hydroxylated bixbyite Y2O3(111), with 3.1 bridging OH per nm², Cl atom (in Cl3Hf; bonded to Hf, and to Y of the surface; one of 2 alike) of reacted HfCl4 (split into Cl3Hf (on O and Y) and Cl (on Y)), coverage 0.52 per nm²
functional: r2SCAN on r2SCAN+rVV10 geometries
remark: other products may be lower
ground-state partial charge on Cl from Bader analysis: -0.75 e
final-state partial charge on Cl from Bader analysis, including the charge of the core hole: 0.02 e
number of electrons gained by the adsorbate on core-hole formation from Bader analysis, which overestimates the charge transfer: 0.22
initial-state Cl 2p3/2 CLS range over like atoms (max − min): 0.15 eV

hydroxylated MgO(111), with 13.1 bridging OH per nm², Cl atom (bonded to Si; accepting 2 H bonds from O; Cl-Si 2.39 Å) of intact adsorbed SiH2Cl2, coverage 1.09 per nm²
functional: r2SCAN on r2SCAN+rVV10 geometries
remark: at best metastable, as a reacted form is lower; a bond of the surface opens
ground-state partial charge on Cl from Bader analysis: -0.77 e
final-state partial charge on Cl from Bader analysis, including the charge of the core hole: 0.01 e
number of electrons gained by the adsorbate on core-hole formation from Bader analysis, which overestimates the charge transfer: 0.13

Cu2O in Pn-3m, Cl on O's site next to Cl on O's site, charge -2, atom: Cl with 6 Cu at 2.35 to 2.88 Å and 1 O at 2.86 Å, part of the defect
functional: r²SCAN
ground-state q_Bader(Cl): -0.68 e

clean (110)-oriented In0.5Ga0.5As surface, Cl atom (bonded to As and In of the surface) of reacted ClF3 (split into Cl (on As and In), F (on Ga), F (on In) and F (on Ga and In)), 0.69 nm⁻² coverage
functional: r2SCAN on r2SCAN+rVV10 geometries
remark: the alloy is an ordered stand-in; other products may be lower
ground-state partial charge on Cl from Bader analysis: -0.52 e
final-state partial charge on Cl from Bader analysis, including the charge of the core hole: 0.03 e
number of electrons gained by the adsorbate on core-hole formation from Bader analysis, which overestimates the charge transfer: 0.44

β-gallium oxide, Cl on the O site paired with S on the O site, charge +1, on the O site with 3 Ga at 1.84 to 1.94 Å, atom: Cl with 3 Ga at 2.26 to 2.47 Å and 3 O at 2.82 to 2.91 Å, part of the defect
functional: r²SCAN
ground-state q_Bader(Cl): -0.64 e

TaB2 (tantalum diboride) in P6/mmm, Cl in an interstitial position, lowest-energy site, Cl coordinated by 1 B
functional: r²SCAN
remark: the real crystal is probably full of vacancies, unlike this ideal one
QTAIM atomic charge q(Cl): -1.00 e
V_Bader(Cl): 12.1 Å3

clean (100)-oriented TiN surface, Cl atom (bonded to W) of intact adsorbed WOCl4, 0.86 nm⁻² coverage
functional: r2SCAN on r2SCAN+rVV10 geometries
ground-state partial charge on Cl from Bader analysis: -0.56 e

(110)-oriented GaAs whose outermost Ga atoms each carry one OH and whose outermost As atoms each carry one H, Cl atom (in Cl5Si2; bonded to Si; one of 5 alike) of the adsorbed product of the step O-H* + Si2Cl6 → O-Si(SiCl3)Cl2* + HCl (SiCl3 = trichlorosilyl), 0.74 nm⁻² coverage
functional: r2SCAN on r2SCAN+rVV10 geometries
remark: the surface is metastable, as it has a lower form; the product may have lower forms
ground-state partial charge on Cl from Bader analysis: -0.73 e
final-state partial charge on Cl from Bader analysis, including the charge of the core hole: 0.03 e
number of electrons gained by the adsorbate on core-hole formation from Bader analysis, which overestimates the charge transfer: 0.11
initial-state Cl 2p3/2 CLS range over like atoms (max − min): 0.30 eV

Ir(111), with a quarter layer of O in fcc hollows (2×2), Cl atom (in Cl4Mo; bonded to Mo, and to Ir of the surface; Cl-Mo 2.50 Å, Cl-surface Ir 2.40 Å; one of 2 alike) of reacted MoCl5 (split into Cl4Mo (on Ir and O) and Cl (on Ir)), coverage 0.98 per nm²
functional: r2SCAN on r2SCAN+rVV10 geometries
remark: other products may be lower
ground-state partial charge on Cl from Bader analysis: -0.41 e
final-state partial charge on Cl from Bader analysis, including the charge of the core hole: 0.03 e
number of electrons gained by the adsorbate on core-hole formation from Bader analysis, which overestimates the charge transfer: 0.72
initial-state Cl 2p3/2 CLS range over like atoms (max − min): 0.41 eV

H-covered Ru(0001) (θ = 1 ML, fcc sites), Cl atom (bonded to Si; one of 2 alike) of intact adsorbed SiCl2, 0.99 nm⁻² coverage
functional: r2SCAN on r2SCAN+rVV10 geometries
remark: a bond of the surface opens
ground-state partial charge on Cl from Bader analysis: -0.73 e
final-state partial charge on Cl from Bader analysis, including the charge of the core hole: -0.05 e
number of electrons gained by the adsorbate on core-hole formation from Bader analysis, which overestimates the charge transfer: 0.66
initial-state Cl 2p3/2 CLS range over like atoms (max − min): 0.18 eV

TiSi2 in Cmcm, Cl trapped at a vacancy of Ti, Cl next to 8 Si
functional: r²SCAN
QTAIM atomic charge q(Cl): -0.99 e
V_Bader(Cl): 16.9 Å3

hydroxyl-terminated hexagonal La2O3(0001) with a surface OH density of 10.0 nm⁻², Cl atom (in Cl3Zr; bonded to Zr) of the adsorbed product of the step O-H* + ZrCl4 → O-ZrCl3* + HCl, 0.83 nm⁻² coverage
functional: r2SCAN on r2SCAN+rVV10 geometries
remark: one of several forms of this termination; the surface is metastable, as it has a lower form; the product may have lower forms; a little less sure, as it converged slowly
final-state partial charge on Cl from Bader analysis, including the charge of the core hole: 0.05 e
number of electrons gained by the adsorbate on core-hole formation from Bader analysis, which overestimates the charge transfer: 0.22